Simulation summary

Formula  Symmetry  Method  Result
tetragonal Pd16Li21H21  No. 139  r2SCAN  calculated density 5.51 g/cc; E_hull (compound itself excluded from the hull) 13 meV atom⁻¹; cohesive energy of the solid 2.97 eV per atom; density of states at the Fermi energy 0.14 per eV per atom
monoclinic BiO2  No. 15  r2SCAN+rVV10  calculated density 9.54 g/cc; E_hull (compound itself excluded from the hull) -13 meV atom⁻¹; cohesive energy of the solid 3.92 eV per atom
orthorhombic Pd2Nb  No. 71  r2SCAN  calculated density 10.85 g/cc; E_hull (compound itself excluded from the hull) -35 meV atom⁻¹; cohesive energy of the solid 5.30 eV per atom; density of states at the Fermi energy 0.58 per eV per atom
Cs2PtZn  P-3m1  r2SCAN+rVV10  calculated density 5.93 g/cc; E_hull (compound itself excluded from the hull) 162 meV atom⁻¹; cohesive energy of the solid 2.49 eV per atom; density of states at the Fermi energy 0.31 per eV per atom
KSbO3  Fd-3m  r2SCAN  calculated density 4.81 g/cc; cohesive energy of the solid 4.15 eV per atom
orthorhombic Al2Cu3Ba  No. 63  r2SCAN  calculated density 5.64 g/cc; E_hull (compound itself excluded from the hull) 4 meV atom⁻¹; cohesive energy of the solid 3.74 eV per atom; density of states at the Fermi energy 0.46 per eV per atom
hexagonal SrLiAs  No. 187  r2SCAN+rVV10  calculated density 3.93 g/cc; E_hull (compound itself excluded from the hull) 93 meV atom⁻¹; cohesive energy of the solid 3.33 eV per atom
TmHfN2  P63/mmc  r2SCAN  calculated density 12.50 g/cc; E_hull (compound itself excluded from the hull) 87 meV atom⁻¹; density of states at the Fermi energy 0.35 per eV per atom
BiV2Te3I  P3m1  r2SCAN+D4  calculated density 6.57 g/cc; E_hull (compound itself excluded from the hull) 28 meV atom⁻¹
orthorhombic AlAg2LaS4  No. 23  r2SCAN  calculated density 4.89 g/cc; E_hull (compound itself excluded from the hull) 58 meV atom⁻¹; cohesive energy of the solid 4.36 eV per atom
cubic Cd4Mg12Se15  No. 217  r2SCAN  calculated density 3.94 g/cc; E_hull (compound itself excluded from the hull) 46 meV atom⁻¹; cohesive energy of the solid 3.27 eV per atom
PdBiSb  P213  r2SCAN  calculated density 9.86 g/cc; cohesive energy of the solid 3.22 eV per atom; density of states at the Fermi energy 0.34 per eV per atom